DFT results

compound & case & theory & remark & energy change on moving the solute from a substitutional site in bulk Ru to the segregation site [eV] \\
\hline
hcp Ru (11$\bar{2}$4)[1$\bar{1}$00] symmetric tilt grain boundary containing Mg & substituting on the most compressed Ru site, one solute atom per 0.65 nm² & r2SCAN meta-GGA & this method missed its lab check & -0.23 \\